Computed values

O vacancy near the interface of amorphous Al2O3 on bixbyite In2O3(001), at a depth of 4.0 Å in amorphous Al2O3 from interface 1, 3-fold coordinated by Al by DFT-HSE06 (remark: one site in one model; one charge is only metastable; includes a wider rearrangement of the stack; not converged with the cell's size; a lower structure may be missing; this method missed its lab check; includes rebonding) => vertical level above valence band of bixbyite In2O3 (charge +1 to +2) 0.77 eV, relaxation energy after the vertical transition from charge +1 to +2 3.46 eV, 1D configuration coordinate offset ΔQ, charge states +2/+1 17.7 amu^½ Å
MoP (molybdenum phosphide) (#187), free-standing 1.91 nm diameter [2-1-10] nanowire, longitudinal transport at 300 K, one 64-atom Mo32P32 unit per period by DFT-r2SCAN (remark: not checked against measurements; magnetic here, unlike the bulk, perhaps spuriously) => Sharvin conductance at a Fermi-level offset of -0.2 eV 14.8 G₀, Sharvin conductance at a Fermi-level offset of -0.1 eV 14.8 G₀, Sharvin conductance at a Fermi-level offset of +0.1 eV 16.4 G₀, Sharvin conductance at a Fermi-level offset of +0.2 eV 16.2 G₀
an extra In atom in amorphous Zr2Al2O7, charge +1, Fermi level at mid-gap, mean over cells' lowest sites by HSE06 on r2SCAN geometries (remark: not checked against measurements; a learned potential made the glass) => E_sol vs. isolated In atom -0.91 eV
CoSi2 (cobalt silicide) (#225), randomly placed Co atoms on Si sites, 18% Si-site defects, equivalent to 12.1 in every 100 lattice sites, spins initialized ferromagnetically by DFT-PBEsol => RMS atomic displacement from lattice sites 0.03 Å, maximum principal strain relative to the perfect crystal at equal volume, in any cell, ±2 percentage points 0.3 %
Mo3Si (molybdenum silicide) (#223), free-standing 0.43 nm diameter [110] nanowire, 7 atoms per unit cell, composition Mo5Si2 by PBEsol on rescaled r2SCAN geometries (remark: functionals differ widely on its moments) => Fermi-level density of states D(E_F) after broadening (E_F lying in the energy gap) 0.0001 states/(eV atom)
amorphous In-Ga-Zn oxide (In:Ga:Zn = 3:1:1), O atom (bonded to 2 In, 1 Ga and 1 Zn at 1.99 to 2.35 Å), defect-free, quenched sample 7 by HSE06 on r2SCAN geometries (remark: such values missed their lab check; a learned potential made the glass) => C_Q(¹⁷O) 3.26 MHz
a-InGaZnO (In:Ga:Zn = 4:1:1), O atom (bonded to 4 In; to 3 In without the defect; 3.03 Å from the defect) at interstitial H (charge -1; as H on metal; nearest metals In at 1.8 Å, In at 3.1 Å, In at 3.4 Å, In at 3.5 Å and In at 3.5 Å) by LAK on r2SCAN geometries (remark: such values missed their lab check; a learned potential made the glass; usually not the lowest form at this charge) => C_Q(¹⁷O) 2.89 MHz
interstitial Ge in a-Si:H with 10 at.% H, charge state q = 0, arithmetic mean over cells by DD-PBE0 on r2SCAN geometries (remark: not checked against measurements; a learned potential made the glass; a saddle is unconfirmed; an electronic state is unsure; may be too low, as a lower state was found) => overall barrier to travel 10 Å from the most stable position 2.38 eV
cubic GaAs, defect pair of N at the As position and Zn at the Ga position, defect charge -1, point group C3v by RPBE at r2SCAN's lattice => mean N–Ga distance over 3 neighbors of the defect N atom in a 64-site cell with one k-point 2.036 Å
zircon-type HfSiO4, defect pair of a Si-on-Hf antisite and a Si-on-Hf antisite, charge +2, C1 symmetry, local vibrational mode: the 3rd highest of 4 found about its light atoms, in a phonon gap by PBEsol at r2SCAN's lattice (remark: its lab check passed, but had no case like this; further local modes may be missing) => harmonic frequency ω 719 cm^-1
adsorbate-free Cu (111) facet, N atom (bonded to O and Co, and to 2 Cu of the surface) of intact adsorbed Co(CO)3(NO), surface concentration Γ = 1.14 nm⁻² by r2SCAN on r2SCAN+rVV10 geometries => ground-state partial charge on N from Bader analysis -0.30 e, Q_Bader of N (final state, incl. core-hole charge) -0.60 e, screening electrons gained by the adsorbate with the core hole (Bader count, which overstates charge transfer) 1.10
fluorinated anatase TiO2(101) slab with F densities of 5.2 nm⁻² (terminal) and 5.2 nm⁻² (bridging), C atom (bonded to 3 H and C; C-C 1.49 Å) of intact adsorbed acetylacetone (enol), surface concentration Γ = 0.86 nm⁻² by PBEsol ΔSCF on r2SCAN+rVV10 geometries (remark: its lab check passed, but had no case like this; a bond of the surface opens) => C 1s core ionization energy (relative to the vacuum level of the surface with no adsorbate, calibrated using one experimental peak) 291.43 eV
intermetallic Ru2Al3 (#139), Zr diffusion by exchange with a vacancy, Zr substituting for Ru together with an Ru vacancy as the initial state, whose lowest-energy solute-vacancy complex places Zr on an Al site by DFT-r2SCAN (remark: not checked against measurements; activation energies built on it missed their lab check) => in-plane migration barrier, (001) plane 3.04 eV, upper bound on the 3D migration barrier 6.86 eV, E_saddle,max (solute hops) − E_min (solute–vacancy pair) 3.04 eV
Co(0001) (clean surface), ordered monolayer of the phosphonic acid C12H11O3P (R-PO(OH)2 → RPO3H* + ½ H2, R = biphenyl-4-yl), packing density 3.17 molecules/nm², 1 per supercell by r2SCAN+rVV10 on rev-vdW-DF2 geometries (remark: this kind of calculation missed its lab check; such changes were mostly too negative) => change in work function after coating (Δφ) -1.68 eV
C vacancy with added 2 H near the interface of nitrided SiO2 on the polar faces of 4H-SiC, nitrided SiO2/4H-SiC interface 1 (Si face, (0001)), 3.8 Å into the 4H-SiC by DFT-r2SCAN (remark: one site in one model; a metastable level in HSE06; the same calculation in HSE06 missed its lab check) => trap energy E_T − E_V for the 0/-1 transition, with E_V of 4H-SiC 2.52 eV, trap energy E_T − E_V for the -1/-2 transition, with E_V of 4H-SiC 2.57 eV
amorphous In-Zn-O with In:Zn = 1:3, O atom (bonded to 4 Zn; 3.94 Å from the defect) at an O vacancy holding one H (charge +1; as H on metal; the missing O was bonded to 4 Zn; nearest metals Zn at 1.9 Å, Zn at 2.0 Å, Zn at 2.0 Å, Zn at 3.0 Å and Zn at 3.5 Å) by LAK on r2SCAN geometries (remark: such values missed their lab check; a learned potential made the glass) => C_Q(¹⁷O) -1.83 MHz
amorphous In-Zn-O with In:Zn = 2:1, O atom (bonded to 3 In and 1 Zn; 3.53 Å from the defect) at an O vacancy (charge 0; the missing O was bonded to 3 In and 1 Zn; nearest metals In at 1.6 Å, In at 2.1 Å, In at 2.4 Å, Zn at 2.7 Å and In at 3.7 Å) by DFT-r2SCAN (remark: such values missed their lab check; a learned potential made the glass; it may ionize in a larger cell) => C_Q(¹⁷O) -1.35 MHz, quadrupole asymmetry parameter η 0.29
zinc-blende ZnSe (F-43m), Se on Zn's site, net spin 0 μB at charge +2 and 1 μB at charge +1 by DFT-HSE06 (remark: such values missed their lab check) => ΔE_rel at q = +2, initial geometry q = +1 0.72 eV, Huang–Rhys factor for lattice relaxation after the charge-state change +1 → +2, evaluated in charge state +2 45, accepting-mode phonon energy ħΩ for charge state +2, along the +2/+1 configuration coordinate 15 meV, ΔE_rel at q = +1, initial geometry q = +2 0.94 eV, Huang–Rhys factor for lattice relaxation after the charge-state change +2 → +1, evaluated in charge state +1 59, accepting-mode phonon energy ħΩ for charge state +1, along the +2/+1 configuration coordinate 15 meV
amorphous GeSe2 network, reaction Ge-Se + H2 → Ge-H + H-Se of one molecule with one Ge-Se bond, one typical bond, r = 2.37 Å, θ(Ge–Se–Ge) = 98°, nearest neighbors of attacked Ge: 4 Se, of leaving Se: 2 Ge by r2SCAN+rVV10 (remark: a learned potential made the glass) => calculated zone-centre energy gap of the cell prior to the molecule's arrival 1.04 eV, calculated E_g(Γ) of the cell in the reactant complex 1.03 eV, calculated gamma-point energy gap of the simulation cell at the TS geometry 1.05 eV, calculated Γ-point band gap of the product supercell 1.06 eV
solid Sr(C2H12B2N)2(dme) (C2H12B2N has SMILES [BH3-][N+]([BH3-])(C)C), hypothetical P-1 molecular crystal with 4 formula units in the primitive cell, packing taken from the Ca analog by rev-vdW-DF2 => mean Sr-O bond length 2.554 Å, mean Sr-B bond length 2.915 Å, nearest B–H distance between neighboring molecules 2.67 Å, intermolecular d_min(H···H) 2.13 Å, nearest C–B distance between neighboring molecules 3.43 Å
diamond cubic Si (#227), defect pair of C on a lattice site and C on a lattice site, M_tot = 0 μ_B at q = 0, M_tot = 1 μ_B at q = -1 by DD-r2SCAN (remark: the spin is unsure; may be a broken-symmetry spin state; the pair isn't bound at some charges; such barriers missed their lab check, and real ones can be far lower) => hole capture barrier from Marcus theory (initial charge state -1) 0.67 eV
wurtzite-structure GaN containing 8.33 at.% calcium and 8.33 at.% titanium relative to total cations, -2% biaxially strained (0001) film, disorder represented by a single Ga40Ca4Ti4N48 SQS, concerted polarization flip through the flat-layered hexagonal structure by DFT-PBEsol (remark: the same calculation in r2SCAN+rVV10 missed its lab check; real films switch at far lower fields) => forward intrinsic coercive field (maximum-slope estimate from the switching path) 42.4 MV/cm, ideal coercive field from the steepest point of the switching energy profile, backward 42.5 MV/cm
the reaction HCHO* → HCO* + H* on Ru(0001) precovered with 11.8 F per nm², 1.02 nm² cell by optB88-vdW//rev-vdW-DF2 (remark: the same calculation in rev-vdW-DF2 missed its lab check on clean surfaces' barriers; the barrier may be far too high, as the path may not begin at the reactant's lowest pose) => activation energy from the adsorbed reactant 1.19 eV, reverse reaction barrier with respect to separately adsorbed products 0.17 eV, change in transition-state energy from the clean surface, with both energies relative to the gas 1.10 eV
the reaction CH2C* → CHC* + H* on Al-terminated Al3Ti(110) precovered with 10.7 C per nm², 1.4 nm² cell by r2SCAN+rVV10//rev-vdW-DF2 (remark: the same calculation in rev-vdW-DF2 missed its lab check on clean surfaces' barriers; the surface itself rearranges; the layer rearranges into a higher form than its reference, and a lower one may exist; the layer rearranges into a lower form than its reference; the layer has a lower arrangement that the search missed; counts from the reactant's rearranged layer; may include a further rebuilding of the surface) => reverse reaction barrier with respect to separately adsorbed products 1.00 eV
F diffusion into the Ni/Si-terminated NiSi(111) surface, with b < a < c, the weakest-bound member of an adsorbed layer of F at 10.4 atoms/nm² (8 per cell), the others staying on the surface, from the most stable site in the first 2.15 Å beneath the surface to the most stable site 2.15–4.3 Å beneath it by BEEF-vdW on rescaled rev-vdW-DF2 geometries (remark: not checked against measurements; metastable, as a structure with another adatom moved lies lower; the saddle leads to a state with a displaced host atom; not the effective barrier, as the route passes a lower minimum that would trap the atom) => E_TS − E_IS without zero-point energy 0.25 eV
amorphous In-Ga-O with In:Ga = 1:5, O atom (of those within 4 Å) whose 1s level changes most at an O vacancy (charge 0) by HSE06 ΔSCF on r2SCAN geometries (remark: not checked against measurements; a learned potential made the glass; some sites include a lasting rearrangement of the glass) => O 1s BE shift vs. the defect-free film's O mean (average of 32 sites) -0.18 eV, O 1s core-level shift (CLS) from the mean O 1s BE of the defect-free film, minimum across 32 sites -1.47 eV, XPS binding-energy shift of O 1s from the oxygen average in the defect-free film (highest value among 32 sites) 1.04 eV, O 1s ΔBE spread (1σ over 32 sites) 0.62 eV, average O 1s binding energy shift of the 4 O atoms coordinated by 2 Ga, with respect to the O average in the defect-free film -1.14 eV, average O 1s binding energy shift of the 15 O atoms coordinated by 3 Ga, with respect to the O average in the defect-free film 0.14 eV
amorphous Ga2O3 network, reaction Ga-O + H2 → Ga-H + H-O of one molecule with one Ga-O bond, for cleavage of one 1.78 Å bond chosen for its low transition- and final-state energies, with attack on Ga bound to 4 O and the leaving O bridging 2 Ga at 140° by transition-state theory on r2SCAN+rVV10 (remark: not checked against measurements; a learned potential made the glass; may be several orders of magnitude too high; the search is unsure in glasses with a metal; reducing the cations instead may be far more favourable; the attacked bond doesn't fully break; no tunnelling or back reaction) => common logarithm of the rate constant in s⁻¹ at T = 25 °C, given a molecule neighboring the bond 7.8, log10 per-bond rate (s⁻¹, equilibrated with 1 bar of gas, 25 °C) -3.9
CuCl2(001), reaction Cu* + 2 Cl* + CF3COOH(g) → Cu vacancy + CuCl(CF3COO)(g) + HCl(g) at a top Cu atom (originally bonded to 4 Cl), surface area of 1.67 nm² per cell by rev-vdW-DF2//r2SCAN+rVV10 (remark: r2SCAN+rVV10 missed its lab check on which materials etch; a lower magnetic state may exist; its electronic state is in doubt) => overall reaction energy per atom removed 3.03 eV
β-Si3N4(0001) surface with 6.0 NH2/nm² and 6.0 NH/nm², reaction N-Zr(NMe2)3* + NH3 + NH3 → N-Zr(NH2)(NMe2)2* + HNMe2 + NH3 (co-reactant's ligand exchange; following N-H* + Zr(NMe2)4 → N-Zr(NMe2)3* + HNMe2; the grafted Zr is bonded to one NH and one NH2 of the surface), in-plane supercell area of 1.50 nm² by rev-vdW-DF2//r2SCAN+rVV10 (remark: r2SCAN+rVV10 missed its lab check on barriers) => barrier height ΔE‡ referenced to the adsorbed reactant state 0.88 eV, transition-state energy relative to the separated reactants 0.02 eV, reverse barrier from the adsorbed products 0.63 eV, overall energy barrier including desorption (largest rise from any state to a subsequent one) 1.06 eV
H diffusion along the coincidence interface of Mo(110) with Si-terminated 3C-SiC(111), 6:5 coincidence cell, rotation angle 19.5°, SiC strained by 2.3% and 0.2% by DFT-PBEsol (remark: the same calculation in r2SCAN missed its lab check; an idealized interface) => E_segr vs the solute in its ground-state site in bulk Mo (<0 = bound) -0.80 eV
a-InGaZnO (In:Ga:Zn = 1:3:6), O atom (bonded to 1 In, 1 Ga and 2 Zn; 3.13 Å from the defect) at an O vacancy holding two H (charge 0; as two H on metals; the missing O was bonded to 1 Ga and 3 Zn; nearest metals Ga at 1.6 Å, Zn at 2.1 Å, Zn at 2.2 Å, Zn at 2.7 Å and Zn at 3.4 Å) by LAK on r2SCAN geometries (remark: such values missed their lab check; a learned potential made the glass) => C_Q(¹⁷O) 3.45 MHz
a-InGaZnO (In:Ga:Zn = 5:1:3), O atom (bonded to 2 In and 2 Zn; 2.59 Å from the defect) at interstitial H (charge -1; as H on metal; nearest metals In at 1.8 Å, In at 1.9 Å, Zn at 2.7 Å, Zn at 3.4 Å and In at 3.4 Å) by LAK on r2SCAN geometries (remark: such values missed their lab check; a learned potential made the glass; usually not the lowest form at this charge; includes a lasting rearrangement of the glass) => C_Q(¹⁷O) -0.79 MHz